Calculated properties

formula & symmetry & functional & mean atomic volume [Å^3/atom] \\
\hline
Pt$_{3}$Ti$_{2}$Zr$_{3}$ & P6$_{3}$/mcm & r2SCAN meta-GGA & 18.4 \\